Computed values

compound; space group; system; functional; remark; result
ZnMe2 adsorbed on Ir(111), with a quarter layer of O in fcc hollows (2×2); -; coverage 0.98 per nm², reacted: split into ZnCH3 (on Ir) and CH3 (on Ir), 1 Zn-C bond opened; rev-vdW-DF2; -; shortest bond length between an C atom of the adsorbate and an Ir atom of the surface 2.12 angstrom
4H-carborundum; -; V_Si–Oᵢ complex, lowest-energy configuration for each charge state; DFT (r2SCAN); not checked against measurements; "relaxation volume in charge state -1 with the Fermi level at the valence band maximum 1.5 Å3; relaxation volume ΔV_rel of the -1 charge state, Fermi energy at the conduction band edge 1.2 Å3; gradient of formation energy against tensile biaxial strain, (001) plane, charge -1, p-type limit (E_F at VBM) 96 meV/%; dE_f/dε for uniaxial stress ∥ [100] (ε > 0 in tension, q = -1, E_F = E_VBM, min. over orientations) -22 meV/%; upper limit over orientations of the formation energy vs. tensile strain slope, uniaxial stress along [100], charge -1, Fermi energy at the valence band edge 160 meV/%"
monoclinic HfO2; P21/c; C on Hf's site, charge -4, C relaxed off the site, like an interstitial beside a vacancy, no free-carrier scattering, 1e20 defects/cm³, averaged over directions; HSE06 (partly with r²SCAN force constants) + T-matrix and Boltzmann transport; "the same calculation in r2SCAN missed its lab check on dopants that give free carriers; the defect's scattering is probably a little low; the host's anharmonic force constants fit less well than usual"; "reduction in lattice thermal conductivity at room temperature 35 %; added lattice thermal resistivity Δ(1/κ_L) at room temperature 41 m K/kW"
otherwise clean Ge(001)-2×1; -; "reaction BH* → B* + H* (decomposition of an adsorbed fragment; the group's H moves to a surface Ge atom that is bonded to its site) bridging neighbouring atoms of two dimers in one row (Ge and Ge), 2.56 nm² cell"; HSE06-D3(BJ)//r²SCAN+rVV10; "not checked against measurements; the surface rearranged as it relaxed"; reaction energy to the product, at the best site found 0.80 eV
(NH₂ + H)/GaN(101̄0) (one Ga-NH₂ bond per top Ga, one N-H bond per top N); -; "surface Ga atom (bonded to 3 N, and to N of the adsorbate; 1.8 Å below the adsorbate-free surface's top heavy atom) beside the adsorbed product of the step NH2* + aniline → NHPh* + NH3, adsorbate coverage of 1.01 per nm²"; r²SCAN on r²SCAN+rVV10 geometries; the product may have lower forms; "ground-state partial charge on Ga from Bader analysis 1.65 e; final-state Bader charge of Ga, including the core-hole charge 1.98 e"
second intermediate in the aqueous cleavage of the Ge-Ge bond of GeH(GeH3)F-GeH3 (a cluster model of germanium) by F⁻; -; "3 further explicit waters, etchant at 1 mol/L, associative path; at this point: with the bond broken and a new group on the center"; B3LYP-D4/C-PCM; a structure keeps a stray imaginary mode; "Ge(central)–Ge(leaving) bond length 4.643 angstrom; new Ge–O bond length 2.221 angstrom; entering group–reaction centre–leaving group bond angle 42 °"
gas-phase DI process e⁻ + MoF₂(OH) → 2e⁻ + MoF₂⁺ + OH; -; -; r²SCAN-D4//ωB97X-D3(BJ); not checked against measurements; thermochemical threshold at 0 K 13.29 eV
Ta–H bond scission of TaH* to Ta* + H* over the Si termination of TaSi₂(101̄2); -; -; r²SCAN+rVV10//rev-vdW-DF2; "this method puts whole depositions too far uphill; the surface itself rearranges"; reaction energy E_rxn, non-interacting separate adsorbates 0.19 eV
gaseous InMe(vinyl); -; name: methyl(vinyl)indium; binary-encounter-Bethe (BEB) theory on Hartree-Fock orbitals with an ωB97M-V threshold; not checked against measurements; "σ_max (total electron-impact ionization) 12.4 Å²; energy of the electron-impact ionisation cross-section maximum 70 eV"
elemental silicon; -; Crᵢ, total spin moment of 5 μB in the +1 charge state and 4 μB in the 0 charge state; DD-r²SCAN; such values missed their lab check; "lattice relaxation energy in charge state +1, starting from the relaxed structure of charge state 0 0.03 eV; electron–phonon coupling strength (Huang–Rhys factor) in charge state +1, from the geometry of charge state 0 1.0; 1D effective phonon energy ħΩ, charge +1, +1/0 CCD 29 meV; lattice relaxation energy in charge state 0, starting from the relaxed structure of charge state +1 0.02 eV; electron–phonon coupling strength (Huang–Rhys factor) in charge state 0, from the geometry of charge state +1 0.90; 1D effective phonon energy ħΩ, charge 0, +1/0 CCD 26 meV"
α-cristobalite SiO2(101) with 4.9 single silanols per nm²; -; "Si atom (in C2H8NSi; bonded to 2 H and N, and to O of the surface) of the adsorbed product of the step O-SiH2(NEt2)* → O-SiH2(NHEt)* + CH2=CH2 (earlier: SiH2(NEt2)2 binds at O-H and loses NEt2 as HNEt2), coverage 0.61 per nm²"; r²SCAN on r²SCAN+rVV10 geometries; the product may have lower forms; "ground-state partial charge on Si from Bader analysis 2.90 e; final-state Bader charge of Si, including the core-hole charge 2.57 e; Bader electron gain ΔN of the adsorbate in response to core ionization (overestimates the transferred charge) 0.23"
amorphous In-Ga-Zn-O (In:Ga:Zn = 1:1:4); -; "Zn atom (bonded to 5 O; to 4 O without the defect; 2.59 Å from the defect) at interstitial H (charge -1; as a hydroxyl; nearest metals Zn at 2.5 Å, In at 2.5 Å, Zn at 2.6 Å, Zn at 2.6 Å and In at 2.7 Å)"; DFT (r2SCAN); "not checked against measurements; a learned potential made the glass; it may ionize in a larger cell; metals trap two of the electrons, and in HSE06 such forms are almost never as stable as charge +1; includes a lasting rearrangement of the glass; without the cell's charged background, about 0.2 eV higher per unit of positive charge; with the core hole its sign may differ"; "initial-state Zn 1s core-level shift (CLS) from the mean Zn binding energy in the defect-free film -0.16 eV; Zn 1s binding energy shift without final-state effects, relative to the same atom in the absence of the defect -0.05 eV"
aqueous cleavage of the B-N bond of B(OH)2-NHBH2 (a cluster model of boron nitride) by F⁻; -; 3 additional explicit water molecules, 1 M etchant, associative mechanism; LC-ωPBE-D3(BJ)/SMD//B3LYP-D4; this method missed its lab check; "Gibbs free energy of the reactant complex relative to the separated reactants at 25 °C 30.0 kJ/mol; G(TS1) − G(separated reactants) for B–F formation at 25 °C 57.6 kJ/mol; Gibbs free energy of the intermediate (adduct) relative to the separated reactants at 25 °C 34.6 kJ/mol; free-energy change from the separated reactants to the second transition state (B–N bond scission accompanied by hydrogen transfer) at 25 °C 119.8 kJ/mol; ΔG of the product complex vs. separated reactants (25 °C) -3.4 kJ/mol"
adsorbed CH₃F on the Si₀.₅Ge₀.₅(100)-2×1 surface with singly H-terminated dimers (one H per dimer atom); -; associative (non-dissociative) adsorption at 0.82 nm⁻²; RPBE-D3//r²SCAN+rVV10; "not checked against measurements; one random arrangement of the alloy"; ΔE_ads (negative means binding) -0.17 eV
CCHCHCCHCHCH₂CO on Rh(211); -; -; r²SCAN+rVV10//rev-vdW-DF2; "the same calculation in rev-vdW-DF2 missed its lab check; the slab's lower magnetic state isn't used"; reaction energy to form it from the gases CH₄, H₂O and H₂ 7.84 eV
amorphous indium zinc oxide with an atomic In:Zn ratio of 2:1; -; "In atom (bonded to 5 O; 2.68 Å from the defect) at an O vacancy (charge +2; the missing O was bonded to 3 In and 1 Zn; nearest metals Zn at 1.9 Å, In at 2.3 Å, In at 2.6 Å, In at 2.7 Å and In at 3.2 Å)"; DFT (r2SCAN); "such values missed their lab check, which had only other elements; a learned potential made the glass"; "¹¹⁵In quadrupolar coupling constant C_Q 270 MHz; quadrupolar asymmetry parameter η_Q 0.49"